1. reaction RuCp2* → Ru(cyclo[CCHCHCHCH])(Cp)* + H* on Ru(10-15) precovered with 8.9 CO per nm², 1.69 nm² cell: rev-vdW-DF2 breaking C-H bond distance at the TS 1.53 Å, rigid-slab imaginary frequency at the first-order saddle point, given as a positive number 862 cm^-1, net Bader charge on the adsorbate in the activated complex -0.08 e, ZPVE correction to the forward barrier height -0.13 eV